Hf11LiRb3Te24 (P-1, no. 2) was studied in r2SCAN+rVV10, where its bulk modulus B_0 equals 26 GPa.
a WTiHf2C4(111) slab (P2/m, no. 10) was studied in r2SCAN, where its workfunction equals 3.50 eV.
Within r2SCAN+rVV10, AgCuPd2 (P4/mmm, no. 123) is found to have a crystallographic density D_x of 11.07 g/cm³, a ΔE vs. competing phases of 15 meV atom⁻¹, a cohesive energy of the solid of 4.13 eV per atom and a DOS at the Fermi level of 0.44 per eV per atom.
Within r2SCAN, Na7Pr16CuGeRu7O48 (P-1) is found to have a formation energy of -2.58 eV per atom.